1. monoclinic FeCr$_{3}$Zn$_{2}$O$_{8}$ (#12): PBE+U formation energy per atom -2.1 eV atom⁻¹
2. tetragonal Ga$_{2}$Co$_{3}$Fe$_{3}$C (#99): PET-OMat-S (machine-learned potential) formation energy per atom -0.1 eV atom⁻¹
3. tetragonal Al$_{6}$GaP$_{7}$ (#119): GGA-PBE formation energy per atom -0.6 eV atom⁻¹
4. fluorite-type NiSi$_{2}$: GGA-PBE formation energy per atom -0.4 eV atom⁻¹ [measured: formation enthalpy -87 kJ/mol]
5. hexagonal ReMoTe$_{4}$ (#187): rVV10 formation energy per atom 0.1 eV atom⁻¹
6. hexagonal Bi$_{5}$Hf$_{3}$La (#189): GGA-PBE formation energy per atom 0.3 eV atom⁻¹
7. PtMoTe4 (P-3m1): r²SCAN (remark: doubtful: it includes the strain energy of another functional's geometry) formation energy per atom -0.2 eV atom⁻¹
8. orthorhombic Cu$_{2}$Rh$_{2}$LaSm (#44): PET-OMat-S (machine-learned potential) formation energy per atom -0.5 eV atom⁻¹
9. rhombohedral CoRh (#166): GGA-PBEsol (remark: doubtful: it includes the strain energy of another functional's geometry) formation energy per atom 0.1 eV atom⁻¹
10. monoclinic W$_{2}$HfTa$_{2}$C$_{5}$ (#12): revTPSS (remark: doubtful: it includes the strain energy of another functional's geometry) formation energy per atom -0.5 eV atom⁻¹
11. tetragonal ordered Ba$_{0.5}$Sr$_{0.5}$ZrO$_{3}$ (#123): DFT-LDA formation energy per atom -3.7 eV atom⁻¹
12. Sr3CdPtO6 (R-3c): GGA-PBE formation energy per atom -2.0 eV atom⁻¹
13. trigonal ScBN$_{2}$ (#156): PET-OMat-S (machine-learned potential) formation energy per atom -0.7 eV atom⁻¹
14. orthorhombic Al$_{12}$CuRu (#38): PET-OMat-S (machine-learned potential) formation energy per atom -0.1 eV atom⁻¹
15. tetragonal AuHf$_{2}$ (#139): PET-OMat-S (machine-learned potential) formation energy per atom -0.5 eV atom⁻¹
16. Na2Co2C3O9 (Amm2): PBE+U formation energy per atom -1.8 eV atom⁻¹
17. monoclinic Sn$_{3}$PbO$_{4}$ (#8): r2SCAN+rVV10 formation energy per atom -1.3 eV atom⁻¹
18. hexagonal ReWS$_{4}$ (#187): GGA-PBE (remark: doubtful: it includes the strain energy of another functional's geometry) formation energy per atom -0.6 eV atom⁻¹
19. NbWO5 (I4mm): r2SCAN+rVV10 (remark: doubtful: it includes the strain energy of another functional's geometry) formation energy per atom -2.4 eV atom⁻¹
20. antiperovskite ZnNi$_{3}$C: rSCAN (remark: doubtful: it includes the strain energy of another functional's geometry) formation energy per atom -0.1 eV atom⁻¹
21. rhombohedral InP$_{3}$ (#166): r²SCAN formation energy per atom -0.1 eV atom⁻¹
22. Si15C (Amm2): SevenNet-0 (machine-learned potential) formation energy per atom 0.1 eV atom⁻¹
23. Sr2CoMnO5 (Ima2): PBE+U formation energy per atom -2.4 eV atom⁻¹
24. orthorhombic HfGeSi (#43): DFT-LDA (remark: doubtful: it includes the strain energy of another functional's geometry) formation energy per atom -0.5 eV atom⁻¹
25. rhombohedral Sn$_{4}$GaV$_{6}$ (#166): GGA-PBE formation energy per atom 0.1 eV atom⁻¹
26. trigonal SnSSe (#156), ordering with P3m1 symmetry, 40% of pairs unlike: r2SCAN+D3(BJ) (remark: doubtful: it includes the strain energy of another functional's geometry) formation energy per atom -0.5 eV atom⁻¹
27. CoSi (P63/mmc), started as wurtzite: GGA-PBEsol formation energy per atom 0.1 eV atom⁻¹ [measured: CoSi (P213): formation enthalpy -100.3 kJ/mol, or -0.5198 eV/atom]
28. 6H-SiC (P63mc), started as P63mc: DFT-LDA formation energy per atom -0.3 eV atom⁻¹ [measured: formation enthalpy -65.2 kJ/mol (6H, 298 K)]
29. antiperovskite Sc3InC (Pm-3m): PET-OMat-S (machine-learned potential) formation energy per atom -0.7 eV atom⁻¹
30. CoPt2NiSi4 (Pm): SevenNet-0 (machine-learned potential) formation energy per atom -0.6 eV atom⁻¹
31. ZrO2 (P42/nmc): r²SCAN formation energy per atom -3.8 eV atom⁻¹ [measured: ZrO2 (phase not stated): formation enthalpy -1097.5 kJ/mol (single crystal, 298.15 K, combustion calorimetry)]
32. hexagonal Mg$_{2}$La (#194): GGA-PBEsol formation energy per atom -0.1 eV atom⁻¹